Fd-3m La2Hf2O7(110) on Fm-3m Cs2ZrCl6(110) / r2SCAN+rVV10 with HSE06 band edges / valence band discontinuity ΔEv (positive if higher in the film): 1.38 eV / conduction band discontinuity ΔEc (positive if higher in the film): 2.36 eV